DFT results

When Si3H8* → SiH3SiH2* + SiH3* on the (111) face of NiSi, Ni/Si-terminated, with 1.7 CH2CHCH2 nm⁻² preadsorbed (A = 1.16 nm²) is calculated with RPBE//rev-vdW-DF2 (remark: not checked against measurements), the reaction energy E_rxn, non-interacting separate adsorbates is -1.27 eV. We ran rev-vdW-DF2 on the reaction HCl* → Cl* + H* on Si-terminated IrSi(011) (axes b < a < c) precovered with 5.1 OH per nm² (A = 1.57 nm²) (remark: not checked against measurements) and found that its reaction energy E_rxn, non-interacting separate adsorbates is -0.69 eV. When the ligand transfer F* + AlCl(CH3)2 → Cl* + AlF(CH3)2, which hands Cl to a top Al atom (originally bonded to 6 F; already with 1 Cl in place of as many F) on 6-fold site of α-AlF3(01-12) (cell area 1.92 nm²) is calculated with ωB97M-V//r2SCAN+rVV10 (remark: not checked against measurements; the ligand ends on another atom), the energy of reaction between the separated reactants and the separated products is 0.09 eV. We ran optB88-vdW//rev-vdW-DF2 on Al(CH3)2* + CuI* → Al(CH3)2I* + Cu* on Al/Cu-terminated θ-CuAl2(101) (remark: this method puts whole depositions too far uphill; an adsorbate has partly split) and found that its reaction energy E_rxn, non-interacting separate adsorbates is 0.05 eV. We ran RPBE//r2SCAN+rVV10 on the etch step (*Ge)(*Si)(*SiF)GeF + H(g) → (*Ge)(*Si)GeHF + *SiF• (H• breaking the Ge-Si dimer bond, from the Ge side) on Si0.5Ge0.5(100)(2×1) with two F per dimer (one on each atom) (at a site with one Ge that starts bonded to F at 1.75, Si at 2.40, Si at 2.47 and Ge at 2.44 Å, whose 2.47 Å bond breaks, 1.22 nm² cell) (remark: not checked against measurements; one random arrangement of the alloy) and found that its net energy change from non-interacting reactants to product at the preferred site among those tested is -1.11 eV. We ran PBE0-D3(BJ) on r2SCAN+rVV10 geometries on the reaction Ge-Se + HBr → Ge-Br + H-Se of one molecule with one Ge-Se bond in amorphous phase of GeSe2 (lowest value found among bonds of this type) (remark: the same calculation in r2SCAN+rVV10 missed its lab check on reaction energies; a learned potential made the glass) and found that its energy of the product minus that of the free molecule plus the empty glass is -0.29 eV. We ran rev-vdW-DF2//r2SCAN+rVV10 on the reaction O-Pd(acac)* + N2H4 → O-Pd(NHNH2)* + Hacac (co-reactant's ligand exchange; following O-H* + Pd(acac)2 → O-Pd(acac)* + Hacac; the grafted Pd is bonded to one O and one OH of the surface) on α-cristobalite SiO2(101) surface with 4.9 single silanol groups/nm² (simulation cell of area 1.63 nm²) (remark: not checked against measurements) and found that its net energy change from isolated reactants to isolated products is 0.61 eV, its reaction energy ΔE at the best site sampled, with reactants and products at infinite separation is 0.15 eV, its E(adsorbed products before desorption) − E(separated reactants) is -0.25 eV and its E_des of the gas-phase product is 0.86 eV. We ran rev-vdW-DF2 on the reaction Zr(CH3O)(MeCp)(CH3)* → Zr(MeCp)(CH3)* + CH3O* on Si-terminated ZrSi2(021) (axes c < a < b) (remark: this method puts whole depositions too far uphill) and found that its reaction energy E_rxn, non-interacting separate adsorbates is -0.24 eV. When the reaction SiI2OCH(CH3)2* → SiIOCH(CH3)2* + I* on Si-terminated C49-TiSi2(021) (axes a < c < b) is calculated with rev-vdW-DF2 (remark: not checked against measurements), the reaction energy E_rxn, non-interacting separate adsorbates is -0.76 eV. When ligand detachment on Al-terminated NiAl(100) (Al(CH3CH(CH2)CH3) → Al + CH3CH(CH2)CH3, all species adsorbed) is calculated with optB88-vdW//rev-vdW-DF2 (remark: this method puts whole depositions too far uphill), the reaction energy E_rxn, non-interacting separate adsorbates is -0.27 eV. When the reaction CH3OH* → CH3O* + H* on Ir(111) precovered with 3.9 CO per nm² (1.03 nm² cell) is calculated with rev-vdW-DF2 (remark: not checked against measurements), the reaction energy E_rxn, non-interacting separate adsorbates is 0.30 eV. When the reaction H2* → 2 H* on Al/Cu-terminated η2-CuAl(001) (axes b < c < a) is calculated with rev-vdW-DF2 (remark: not checked against measurements), the reaction energy E_rxn, non-interacting separate adsorbates is -0.36 eV.